P63/mmc magnesium (0001) on top of P63cm yttrium indium oxide (11-20) was studied in r2SCAN+rVV10 (remark: this method failed a lab check: work of separation), where its work of separation W_sep equals 1.53 J/m^2. rhombohedral Mg2InSbO6 [R3, No. 146] was studied in DFT-r2SCAN, where its shear elastic modulus equals 88 GPa and its Young's modulus (Y) equals 224 GPa. F-43m zinc sulfide (110) on top of Ia-3 holmium oxide (110) was studied in r2SCAN+rVV10, where its work of separation W_sep equals 1.49 J/m^2, its closest atomic contact across the interface equals 1.94 Å and its interfacial dipole energy equals 2.64 eV. Pmc21 AlGaN2 (100) [wurtzite (11-20)]/R-3c ferric oxide (01-12) was studied in r2SCAN+rVV10 with HSE06 band edges, where its valence band offset ΔEv (positive if lower in the substrate) equals 0.154 eV and its conduction band offset ΔEc (positive if lower in the substrate) equals 1.10 eV. Within r2SCAN+rVV10, Pm-3m NdCd (110) on top of Ibam Ba2ZnAs2 (010) is found to have a closest atomic contact across the interface of 3.01 Å and an interfacial dipole energy of 1.42 eV. Within r2SCAN+rVV10 with HSE06 band edges, F-43m gallium phosphide (100)/Fm-3m strontium oxide (100) is found to have a valence band offset ΔEv (positive if lower in the substrate) of 2.07 eV and a conduction band offset ΔEc (positive if lower in the substrate) of -0.491 eV. Within r2SCAN+rVV10, fluorite-type strontium fluoride (111) with a palladium (001) overlayer (remark: this method failed a lab check: a work of adhesion's change between two substrates) is found to have a work of separation W_sep of 0.610 J/m^2, a work of adhesion (capped at twice the metal surface energy) of 0.608 J/m^2 and a wetting angle θ of 135 °. P21/c lead sesquioxide (100)/P4mm barium titanate (110) was studied in r2SCAN+rVV10 with HSE06 band edges, where its valence band offset ΔEv (positive if lower in the substrate) equals 1.21 eV and its conduction band offset ΔEc (positive if lower in the substrate) equals -0.0874 eV.